A (110) slab of pyrochlore terbium titanate was studied in band alignment in G0W0 (on r2SCAN's bands) (remark: 4f levels left out), where its ionisation energy of the most stable surface (G₀W₀) equals 7.21 eV and its G0W0 electron affinity equals 2.39 eV. Within r2SCAN+rVV10, SrCu2Ga (No. 166) is found to have a magnetization M of 0.0 μB per atom. Nd3ZnN (No. 221) was studied in r2SCAN, where its calculated density equals 6.90 g/cc, its decomposition energy ΔEd (compound minus competing phases) equals 72 meV/atom and its electronic DOS g(EF) equals 0.67 per eV per atom. Within r2SCAN+U, Cs2CoO3 (No. 63) is found to have an average volume per atom of 22 Å3/atom. TiSn5O12 (No. 65) was studied in r2SCAN, where its bulk modulus B0 equals 212 GPa. Co at an interstitial site in 1T-titanium disulphide (No. 164) was studied in the study of a defect (r2SCAN+rVV10, against HSE06's band edges), where its defect formation energy for a midgap Fermi level, minimized over the allowed atomic chemical potentials equals -0.12 eV and its ΔEf of the interstitial (EF at mid-gap, μ of the pure element) equals -0.88 eV. A (0001) slab of Mg6Sn2Ge (No. 164) was studied in RPBE, where its DFT (RPBE) adsorption energy for H* equals 0.73 eV. Within r2SCAN+rVV10, a (20-23) slab of YPt2Sn (No. 194) is found to have a specific surface energy of 1.6 J/m2.